DFT results

compound; system; method; remark; result
freestanding Hf₀.₅Zr₀.₅O₂ membrane with (101) faces and 8 cation layers, derived from the polar oIII polymorph (Pca2_1); polarization along the c axis, alternating Hf/Zr layers, OH⁻ added to the positive side and H⁺ to the negative side, 2 of each per 37 Å² surface cell; r2SCAN+rVV10; "the same calculation in HSE06 missed its lab check; it may have no barrier to the lower form; sensitive to the arrangement of H; only metastable; the k-mesh can miss a band edge"; "bulk-referenced ionization potential of the positively polarized surface 5.86 eV; ionization energy from the bulk VBM at the negative polar surface 5.30 eV"
the reaction CH3C* → CH2C* + H* on Sc/Si-terminated ScSi(010) (axes c < a < b); -; r2SCAN+rVV10//rev-vdW-DF2; the same calculation in rev-vdW-DF2 missed its lab check; reaction barrier measured from the adsorbed reactant 0.92 eV
the gas-phase dissociation P(OMe)2 → P(OMe) + OCH3; -; PBE0-D3(BJ)//ωB97X-D3(BJ); not checked against measurements; bond cleavage energy at 0 K 3.43 eV
the gas-phase insertion TiF4 + SiF2 → Ti(SiF3)F3; -; ωB97X-D3(BJ); -; "internuclear separation of the reacting Ti–F bond in the first reactant 1.74 angstrom; Mayer bond order of the reacting Ti-F bond in the first reactant 0.98; Hirshfeld partial charge on the Ti atom of the first reactant 0.84 e"
a-Al₂O₃ with F coverage of 7.2 nm⁻²; "surface Al atom (bonded to F and 4 O, and to Cl of the adsorbate; 1.7 Å below the adsorbate-free surface's top heavy atom) beside intact adsorbed AlCl3, adsorbed at an areal density of 0.90/nm²"; r2SCAN ΔSCF on r2SCAN+rVV10 geometries; "its lab check passed, but had no case like this; one small patch, and a learned potential made the glass; the surface is metastable, as it has a lower form; its calibration, in a metal, may not carry over; a bond of the surface opens"; Al 2p3/2 core ionization energy (relative to the vacuum level of the surface with no adsorbate, calibrated using one experimental peak) 81.82 eV
Si(001)-(2×1) surface terminated with hydrogen except at the reaction site; band of the Ge-Cl stretch of Cl bonded to Ge (one mode per cell) at the reacting site after the step SiH3Cl(g) → SiH3* + Cl* (at the two atoms of one dimer (bare Ge and bare Ge)), in-plane cell area of 2.4 nm²; r2SCAN+rVV10; the product may have lower forms; "band position (harmonic approximation) 375 cm⁻¹; ω_harm (D in place of H) 370 cm⁻¹"
Ge-H cleavage reaction between F⁻(aq) and the GeH(SiH₃)F-H cluster model of SiGe; 1 M etchant, 3 more waters treated explicitly, associative channel; ωB97M-V/C-PCM//B3LYP-D4; "this method missed its lab check; ωB97M-V's barriers for Ge and SiGe are far above those from measured etch rates"; "activation free energy at 25 °C (largest rise from the reactants or any earlier minimum) 140.7 kJ/mol; log10 of the Eyring rate constant per bond (s⁻¹) at 25 °C and 1 M etchant -11.9"
reaction cyclo[CH2CHCHCHCHCH]* → C6H6* + H* on Ru/Si-terminated CsCl-type RuSi(110); -; harmonic transition-state theory on optB88-vdW//rev-vdW-DF2; the same calculation in rev-vdW-DF2 missed its lab check on barriers; "log10 of the forward rate coefficient in s⁻¹ at 200 °C 7.4; log10 of the forward rate coefficient in s⁻¹ at 300 °C 8.6; log10 of the forward rate coefficient in s⁻¹ at 400 °C 9.5; log10 of the reverse rate constant in s⁻¹ at 300 °C, per site at unit coverages 6.0"